- C4H6N4O3S2 [P-1], -1.5% biaxial strain in the (100) plane: DFT (LDA) (remark: doubtful) orientationally averaged effective hole mass (harmonic average) 5.614 m₀
- carbon diselenide [Pa-3], at 0.5 GPa: MS-PBEl orientationally averaged effective hole mass (harmonic average) 1.095 m₀
- C6H8B2O4 [P-1], +2.4% biaxial strain in the (010) plane: N12-SX (remark: doubtful) orientationally averaged effective hole mass (harmonic average) 1.694 m₀
- C4H5NO3 [P2_12_12_1], at 2 GPa: r²SCAN+rVV10 (remark: doubtful) orientationally averaged effective hole mass (harmonic average) 5.609 m₀
- Cd3BeS2Te2 [Pm], +0.75% biaxial strain in the (001) plane: DFT-r2SCAN orientationally averaged effective hole mass (harmonic average) 0.302 m₀, strain energy E_s 0.712 meV per atom, mean in-plane stress σ_∥ (positive = tensile) 0.696 GPa
- Cd2Zn4SeTe5 [P3m1]: DFT (LDA) (remark: doubtful: the gap is so narrow that the bands may be inverted) orientationally averaged effective hole mass (harmonic average) 0.158 m₀
- Rb2HgSnSe4 [I-42m]: DFT-PBEsol orientationally averaged effective hole mass (harmonic average) 0.626 m₀, G_VRH 10.77 GPa, VRH Young's modulus 27.52 GPa, C11 36.25 GPa, C12 11.21 GPa
- CuAlS2 [R-3m]: DFT-r2SCAN orientationally averaged effective hole mass (harmonic average) 0.739 m₀ [measured: CuAlS2 (I-42d): hole mass = 1.1 m_e (single crystal, heavy holes, topmost valence band V1, from exciton translation mass 1.0-1.3, exciton reflectivity analysis)]
- C4H7N3S2 [P2_1/c]: r²SCAN+D3(BJ) (remark: doubtful: the cells may differ in a second way, such as a distortion that only some of them made, so their differences needn't come from the stated change) orientationally averaged effective hole mass (harmonic average) 1.293 m₀
- Al3Se2S [P3m1]: r²SCAN+D3(BJ) orientationally averaged effective hole mass (harmonic average) 0.565 m₀, G_VRH 19.55 GPa, VRH Young's modulus 48.80 GPa, C11 108.1 GPa, C12 28.97 GPa
- InGaSe2 [P42/m]: DFT (LDA) orientationally averaged effective hole mass (harmonic average) 0.656 m₀, median optical transition energy 3.472 eV
- ZrSn2S4Se2 [Cm], +0.8% uniaxial strain along [010]: rev-vdW-DF2 (remark: doubtful) orientationally averaged effective hole mass (harmonic average) 0.728 m₀
- MgSc2ZrO6 [R3]: DFT-PBEsol (remark: doubtful) orientationally averaged effective hole mass (harmonic average) 2.739 m₀
- PbTaNbV2O11 [R3m], +2% biaxial strain in the (0001) plane: DFT-r2SCAN orientationally averaged effective hole mass (harmonic average) 1.974 m₀, strain energy E_s 7.285 meV per atom, mean in-plane stress σ_∥ (positive = tensile) 4.038 GPa
- Ag4HgGe2S7 [Cc]: DFT-PBEsol (remark: doubtful) orientationally averaged effective hole mass (harmonic average) 0.290 m₀
- Ba2LuTaO6 [P4/mmm]: DFT-r2SCAN (remark: doubtful) orientationally averaged effective hole mass (harmonic average) 0.792 m₀